According to PBEsol, the (100) face of D022 vanadium trialuminide (I4/mmm, no. 139) (5.7-Å-thick slab) has a work function φ of 4.47 eV.
According to PBE, a (110)-oriented film of copper (thickness ≈ 10 Å, Ni substituted for the outermost Cu) (remark: doubtful) has an electronic density of states near the Fermi level (within about 0.2 eV) of 0.893 states/eV per atom and a DOS spin polarization near EF of -51.39 %.
According to PET-OMat-S (machine-learned potential), a neutral Hg vacancy (next to 1 S and 3 Te) in Hg2STe (P63mc) (32-atom cell, from the pure elements) has an E_f of 1.17 eV.
At the PBEsol level, trigonal InAlCO (P3m1, no. 156) (remark: without LO-TO splitting) shows a highest Γ-point phonon frequency of 621 cm^-1.